DFT results

Calculations on a bismuth-I(0001) slab (15.5 Å film) with LDA yield a work function φ of 4.4 eV. Measurements on Bi (R-3m) find a work function of 4.4 eV (average of many determinations). With PBE, we obtain for the (010) surface of Fe2CoNi in Cm (7.5 Å film) a work function φ of 4.2 eV. With PBEsol, we obtain for an orthorhombic LaNiSi$_2$(0 0 1) slab in Cmcm (4.1 Å film) a work function φ of 3.7 eV. Calculations on the point defect As$_\text{S}$ in a sheet of molybdenum disulphide (1 in 24) with PBEsol yield a work function φ of 5.9 eV. Calculations on a (001) film of InAs (about 14 Å thick) with PBE yield a work function φ of 4.6 eV. With WC, we obtain for the (0001) surface of WSn2 in P6222 (12.5 Å film) a work function φ of 4.3 eV. With PBEsol, we obtain for the (11-20) surface of alpha-Ti in P63/mmc (5.8 Å film) a work function φ of 3.2 eV. As measured, Ti (P63/mmc) has a work function of 4.3 eV. With PBE, we obtain for a tetragonal InAg$_3$(1 0 0) slab in I4/mmm (4.2 Å film) a work function φ of 4.2 eV.